Calculated properties

formula & symmetry & case & theory & E(ε) − E(0) [meV per atom] & uniaxial stress (tension positive) [GPa] \\
\hline
Na2O & Pnma & +3% uniaxial strain along [100] & PET-OMAD-S (machine-learned potential) & 2.831 & 2.265 \\